Calculated properties

1. Cs2MgSnTe4 (cesium magnesium tin telluride) (C2/c, monoclinic): r2SCAN+rVV10 calculated E_g 0.98 eV